{"compound": "Ca₂VO₃", "space_group": "Immm", "system": "neutral oxygen vacancy (site 1 of 2), supercell size: 36 atoms", "method": "DFT (r2SCAN)", "average outward displacement of the defect's nearest neighbors [Å]": 0.018, "largest displacement magnitude among host-lattice atoms [Å]": 0.021}
{"compound": "1T-niobium(IV) sulfide", "space_group": "P3̄m1", "system": "niobium-site germanium, 1 of 9 replaced", "method": "PET-OMat-S (machine-learned potential)", "remark": "doubtful: it includes the strain energy of another functional's geometry", "energy of substitution [eV]": 2.5}
{"compound": "Ga₂NP", "space_group": "Pmc2₁", "method": "r2SCAN+D3(BJ)-ATM", "ΔHf [eV/atom]": -0.4}
{"compound": "InAl2NP2", "space_group": "Imm2", "system": "(100) surface, 5.6 Å film", "method": "DFT (r2SCAN)", "surface energy per unit area [J/m2]": 1.1}
{"compound": "Mg₂TiRh₄In", "space_group": "P4/mmm", "system": "indium-site tin, 1 of 4 replaced", "method": "HSE03", "DOS within ~0.4 eV of EF [states/eV per atom]": 0.203}
{"compound": "Bi₂S₂Te", "space_group": "R3̄m", "system": "2D sheet, 2L", "method": "PBEsol+D3(BJ)", "calculated min. direct gap [eV]": 1.273}
{"compound": "Cs2PbSbH", "space_group": "P21/m", "method": "DFT (r2SCAN)", "electron effective mass [mₑ]": 0.19}
{"compound": "Ba₄HfZrO₈", "space_group": "Cmmm", "method": "SevenNet-l3i5 (machine-learned potential)", "Hill shear modulus [GPa]": 59.25, "E_Hill [GPa]": 150.3, "highest zone-center phonon frequency of the computed cell [cm⁻¹]": 748.2, "mixing enthalpy with respect to I4/mmm Ba₂ZrO₄ and I4/mmm Ba₂HfO₄ [meV atom⁻¹]": -0.524, "ν_VRH": 0.268, "vL (polycrystal) [km s⁻¹]": 5.372}